First-principles data

compound; symmetry; case; measured; method; remark; enthalpy of formation [eV/atom]
LuAl3O6; R3; -; -; r2SCAN; -; -3.4
Mg2Hg4S5Se; P3m1; -; -; MACE-MPA-0 (machine-learned potential); -; -0.5
BaAl2HfO6; P4/mmm; -; -; PBE; doubtful: it includes the strain energy of another functional's geometry; -2.8
Sc2YInN4; Pmm2; -; -; PBEsol; -; -1.4
HfVO4; Pc; -; -; PBEsol; -; -2.9
Cs2SiF6; Fm-3m; -; formation enthalpy = -2801 kJ/mol (298 K); MS2; -; -3.1
WMoS4; P-6m2; -; -; LDA; doubtful: it includes the strain energy of another functional's geometry; -1.1
MnBi2SnO6; Cm; -; -; r2SCAN; doubtful: it includes the strain energy of another functional's geometry; -1.5
InGaS3; C2/m; -; -; SevenNet-l3i5 (machine-learned potential); -; -0.5
AlB2N3; C2/m; -; -; PET-OMAD-S (machine-learned potential); doubtful: it includes the strain energy of another functional's geometry; -1.0
In4Al2P3Sb2As; Cm; -; -; PBEsol; -; -0.2
TaNbBi2; C2; -; -; PBEsol; -; 0.4
Ni2InAl; P4/mmm; -; -; LDA; -; -0.3
MgAgP; Pnma; -; -; MACE-MPA-0 (machine-learned potential); -; -0.3
Zr2SSe3; P-3m1; P-3m1-ordered, unlike-pair fraction 25%; -; PBE+D3(BJ); -; -1.4
CdZnO2; P-4m2; -; -; PBEsol; doubtful: it includes the strain energy of another functional's geometry; -1.2